ordered AlSb0.8As0.2 in I-4 | PBEsol (remark: without LO-TO splitting) | highest zone-center phonon 326 cm⁻¹
Cu1 Ga1 Se1 Te1 in Cc | MACE-MPA-0 (machine-learned potential) | formation energy -0.4 eV per atom
pyrochlore Sm2Hf2O7 | PET-OMat-S+D3(BJ) (machine-learned potential) | volume 13 Å³ per atom
B1 Cl1 N2 Sn1 in I-4m2 | PET-MAD-S 1.6 (machine-learned potential) | formation energy -0.3 eV per atom